{"formula": "(101)-oriented alpha-cristobalite SiO₂ with 4.9 Q3 Si-OH surface sites per nm²", "case": "band of the O-H stretch of OH bonded to Hf (the 2nd highest in wavenumber of 3 such; one mode per cell) at the reacting site before the step Hf-O-H* + SiH(NMe2)3 → Hf-O-SiH(NMe2)2* + HNMe2 (earlier: HfCl4 binds at O-H and loses Cl as HCl, then H2O replaces the grafted group's Cl with OH, releasing HCl (three times)), 1.6 nm² cell", "xc": "r2SCAN+rVV10", "mean length of the stretching bonds [Å]": 0.959, "Cartesian force constant between the bond's two atoms (along the bond) [eV/Å²]": 51.2}
{"formula": "otherwise H-covered Si(110)", "case": "band of the Si-H stretch of SiH bonded to three Si (2 modes per cell) at the reacting site after the step PH3(g) → PH2* + H* (at two bonded surface atoms (bare Ge and bare Ge)), 1.3 nm² cell", "xc": "PBEsol", "remark": "the product may have lower forms", "mean length of the stretching bonds [Å]": 1.507}